Calculated properties

the gas-phase reaction ScCl2(NCO) → ScCl2 + NCO was studied in PBE0-D3(BJ), where its reactant Sc-N distance to the leaving group equals 1.963 Å, its total Wiberg-Mayer bond order to the leaving ligand equals 0.79, its relaxed force constant (1/compliance constant) of the scissile bond equals 289 N/m, its q_Bader(LG), reactant (LG = leaving group) equals -0.69 e and its electronic dissociation energy to frozen fragments equals 507 kJ mol⁻¹.
the gas-phase reaction Sc(NEtMe)3 → Sc(NEtMe)2 + NEtMe was studied in PBE0-D3(BJ), where its reactant Sc-N distance to the leaving group equals 2.017 Å, its total Wiberg-Mayer bond order to the leaving ligand equals 0.86, its relaxed force constant (1/compliance constant) of the scissile bond equals 235 N/m, its q_Bader(LG), reactant (LG = leaving group) equals -0.66 e and its electronic dissociation energy to frozen fragments equals 377 kJ mol⁻¹.
Within PBE0-D3(BJ), the gas-phase reaction ScCp2(NiPr2) → ScCp2 + NiPr2 is found to have a reactant Sc-N distance to the leaving group of 2.035 Å, a total Wiberg-Mayer bond order to the leaving ligand of 0.80, a relaxed force constant (1/compliance constant) of the scissile bond of 205 N/m, a q_Bader(LG), reactant (LG = leaving group) of -0.65 e and an electronic dissociation energy to frozen fragments of 339 kJ mol⁻¹.
Within PBE0-D3(BJ), the gas-phase reaction Sc(NCO)3 → Sc(NCO)2 + NCO is found to have a reactant Sc-N distance to the leaving group of 1.977 Å, a total Wiberg-Mayer bond order to the leaving ligand of 0.76, a relaxed force constant (1/compliance constant) of the scissile bond of 277 N/m, a q_Bader(LG), reactant (LG = leaving group) of -0.71 e and an electronic dissociation energy to frozen fragments of 514 kJ mol⁻¹.